| Formula | Space group | Method | Electron occupation of the 3d subshell per titanium atom | Centre of gravity of the occupied Ti 3d states with respect to the Fermi energy [eV] | Electron occupation of the 3d subshell per vanadium atom | Centre of gravity of the occupied V 3d states with respect to the Fermi energy [eV] | Electron occupation of the 2p subshell per carbon atom | Centre of gravity of the occupied C 2p states with respect to the Fermi energy [eV] |
|---|---|---|---|---|---|---|---|---|
| TiVCAs | P63mc, #186 | r2SCAN | 2.9 | -2.82 | 3.9 | -2.61 | 3.4 | -3.90 |